Computed values

When MgZnGe2As4 (I-4) is calculated with DFT-HSE06, the Young's modulus E is 88.9 GPa, the modulus of rigidity (G) is 35 GPa, the K is 64 GPa and the universal elastic anisotropy index A^U is 0.56.
When ZnCdGe2As4 (I-4, #82) is calculated with DFT-HSE06, the Young's modulus E is 94 GPa, the modulus of rigidity (G) is 37 GPa, the K is 65 GPa and the universal elastic anisotropy index A^U is 0.55.
We ran DFT-r2SCAN on AlGaAsP (R3m, #160) and found that its Young's modulus E is 125 GPa.
When GaLiNa2As2 (Cmce, #64) is calculated with DFT-HSE06, the Young's modulus E is 59.5 GPa, the modulus of rigidity (G) is 24 GPa, the K is 36 GPa and the universal elastic anisotropy index A^U is 0.38.
When AlSr3As3 (Cmce, #64) is calculated with DFT-HSE06, the Young's modulus E is 63.4 GPa, the modulus of rigidity (G) is 25 GPa, the K is 46 GPa and the universal elastic anisotropy index A^U is 0.11.
When Cu2CdSiS4 (Pmn21) is calculated with DFT-HSE06, the Young's modulus E is 78.7 GPa, the modulus of rigidity (G) is 30 GPa, the K is 72 GPa and the universal elastic anisotropy index A^U is 0.22.